Calculated properties

r2SCAN ΔSCF on r2SCAN+rVV10 geometries gives a surface Zr atom (bonded to 6 O, and to 2 Br of the adsorbate; 1.3 Å below the adsorbate-free surface's top heavy atom) beside reacted Br2 (split into Br (on Zr) and Br (on O and Zr)) on bare m-ZrO₂(-111) surface (surface coverage 0.75 nm⁻²) (remark: its lab check passed, but had no case like this; other products may be lower; less sure for a transition metal in a compound) a ΔEB(Zr 3d5/2) relative to the substrate line of 0.03 eV, a Zr 3d5/2 XPS shift due to initial-state effects, measured from the substrate's own peak of 0.13 eV and a ΔBE_final(Zr 3d5/2) vs. substrate peak of -0.10 eV.